Q: What does DFT-HSE06 give for Ba₃CdO₉Tc₂ [P3̄m1]?
A: The computed least direct gap is 1.46 eV.

Q: What does r2SCAN+rVV10 give for C₁₀H₁₀O₂S₂ [C2/c]?
A: The computed least direct gap is 3.76 eV.

Task: estimate the DFT-HSE06 result for Cl₄F₂Rb₂V [C2/m].
Answer: computed least direct gap 3.01 eV

Q: What does DFT-HSE06 give for I₄PuTl [C2/m]?
A: The computed least direct gap is 2.31 eV.

Q: What does DFT-HSE06 give for RbLi3Pa4O12 [Im-3]?
A: The computed least direct gap is 5.11 eV, the computed band gap with spin-orbit coupling is 4.52 eV and the computed least direct gap with spin-orbit coupling is 4.60 eV.

Task: estimate the DFT-HSE06 result for AgBaInSe₃ [P2₁/m].
Answer: computed least direct gap 1.33 eV and computed band gap with spin-orbit coupling 1.31 eV

Task: estimate the DFT-HSE06 result for AuCrTe2 [R-3m].
Answer: computed least direct gap 1.34 eV

Task: estimate the GW (G₀W₀@r2SCAN) result for thiospinel CoRh₂S₄.
Answer: computed least direct gap 0.66 eV, computed band gap with spin-orbit coupling 0.57 eV, quasiparticle weight at valence top 0.71 and quasiparticle weight at conduction bottom 0.70

Task: estimate the DFT-HSE06 result for CsSe₃TbZn [Cmcm] (remark: 4f levels left out).
Answer: computed least direct gap 3.06 eV

Task: estimate the DFT-HSE06 result for HfZr2N4 [Cmcm].
Answer: computed least direct gap 0.97 eV, computed band gap with spin-orbit coupling 0.72 eV and computed least direct gap with spin-orbit coupling 0.97 eV

Task: estimate the DFT-HSE06 result for C10H8CaCuO11 [C2/c].
Answer: computed least direct gap 4.02 eV

Q: What does DFT-HSE06 give for AuRhSe₂ [R3̄m]?
A: The computed least direct gap is 1.98 eV, the computed band gap with spin-orbit coupling is 0.61 eV and the computed least direct gap with spin-orbit coupling is 1.89 eV.

Q: What does DFT-HSE06 give for CaAl2Si3O10 [Cc]?
A: The computed least direct gap is 6.51 eV and the computed band gap with spin-orbit coupling is 6.49 eV.

Q: What does DFT-HSE06 give for B₁₂H₁₂Ni [C2/c]?
A: The computed least direct gap is 3.63 eV.

Q: What does DFT-r2SCAN give for Li₂O₄PbSr [I4̄2m]?
A: The computed least direct gap is 2.09 eV and the computed band gap with spin-orbit coupling is 2.10 eV.

Task: estimate the GW (G₀W₀@r2SCAN) result for AgB3O5 [Pna21].
Answer: computed least direct gap 4.87 eV, quasiparticle weight at valence top 0.78, quasiparticle weight at conduction bottom 0.83, computed band gap with spin-orbit coupling 4.66 eV and computed least direct gap with spin-orbit coupling 4.83 eV

Task: estimate the r2SCAN+rVV10 result for RbCeCuSe3 [Cmcm].
Answer: computed least direct gap 0.80 eV

Task: estimate the DFT-HSE06 result for Ag₂GdO₄Pr [P3̄m1] (remark: 4f levels left out).
Answer: computed least direct gap 3.92 eV

Task: estimate the DFT-HSE06 result for AmBa₆O₈ [Fm3̄m].
Answer: computed least direct gap 2.58 eV

Task: estimate the DFT-HSE06 result for PrRb₃Se₆Sm₂ [C2/m] (remark: 4f levels left out).
Answer: computed least direct gap 3.08 eV

Q: What does DFT-HSE06 give for hexagonal H₃Pu [P6₃/mmc]?
A: The computed least direct gap is 1.08 eV.

Task: estimate the DFT-HSE06 result for GeLi₂Se₄Th [P2/m].
Answer: computed least direct gap 1.88 eV, computed band gap with spin-orbit coupling 1.53 eV and computed least direct gap with spin-orbit coupling 1.88 eV

Task: estimate the DFT-HSE06 result for Ag₂F₇V [C2/c].
Answer: computed least direct gap 1.27 eV and computed band gap with spin-orbit coupling 1.24 eV

Q: What does DFT-HSE06 give for Br₆Cs₂InLa [P2₁/c]?
A: The computed least direct gap is 3.74 eV, the computed band gap with spin-orbit coupling is 3.64 eV and the computed least direct gap with spin-orbit coupling is 3.69 eV.